hydroxylated (1̄11) surface of monoclinic HfO₂ (2.3 terminal OH/nm², 2.3 bridging OH/nm², 2.3 H₂O/nm²), Hf atom (bonded to 4 N, and to O of the surface) of intact adsorbed Hf(NEtMe)4, coverage 0.76 per nm²
functional: r2SCAN ΔSCF on r2SCAN+rVV10 geometries
remark: its lab check passed, but had no case like this; its calibration, in a metal, may not carry over; at best metastable, as a reacted form is lower; a bond of the surface opens; less sure for a transition metal in a compound
Hf 4f7/2 BE (vs. E_vac of the adsorbate-free surface, one-point calibration to experiment): 20.17 eV